Computed values

Ru(acac)2(CO)2 adsorbed on Ru(10-15) precovered with 5.9 O per nm² (1.69 nm² cell, acac: acetylacetonate) was studied in rev-vdW-DF2 (remark: the layer rearranges into a higher form than its reference, and a lower one may exist; the search may have missed a lower arrangement of the layer), where its shortest bond between an Ru atom of the adsorbate and an Ru atom of the surface equals 2.86 Å, its shortest interfacial C–Ru bond, adsorbate C to surface Ru equals 1.98 Å, its shortest interfacial O–Ru bond, adsorbate O to surface Ru equals 2.16 Å, its r_max(C–C), adsorbate-internal bonds equals 1.51 Å, its longest Ru-O bond length in the adsorbate equals 2.13 Å and its longest C-O bond length in the adsorbate equals 1.35 Å.